| Formula | Space group | System | Functional | net atomic charge from Bader analysis for one Hf atom 2.2 Å from the center of the defect [e] | net atomic charge from Bader analysis for one O atom 2.5 Å from the center of the defect [e] | net atomic charge from Bader analysis for one Hf atom 2.6 Å from the center of the defect [e] | net atomic charge from Bader analysis for one O atom 2.6 Å from the center of the defect [e] | Mean Bader charge on 2 O atoms at 2.7 Å from the defect centre [e] | net atomic charge from Bader analysis for one O atom 2.8 Å from the center of the defect [e] |
|---|---|---|---|---|---|---|---|---|---|
| monoclinic HfO2 | P21/c | C on O's site next to N on O's site, charge +3, on the O site with 3 Hf at 2.04 to 2.14 Å | DFT-r2SCAN | 2.57 | -1.31 | 2.59 | -1.34 | -1.31 | -1.36 |